Q: What does HSE06 give for Li6PO5I (space group F-43m)?
A: The energy of formation is -2.2 eV/atom.

Task: estimate the HSE06 result for PdAuCu$_2$ (space group #160).
Answer: energy of formation 0.0 eV/atom

Task: estimate the r2SCAN+rVV10 result for ZrTiSnS$_6$ (space group #156) (remark: doubtful: it includes the strain energy of another functional's geometry).
Answer: energy of formation -1.3 eV/atom

Q: What does HSE06 give for CoAl$_4$ (space group #87) (remark: doubtful: it includes the strain energy of another functional's geometry)?
A: The energy of formation is -0.1 eV/atom.
As measured, CoAl4 (γ) has a formation enthalpy of -161 kJ/mol.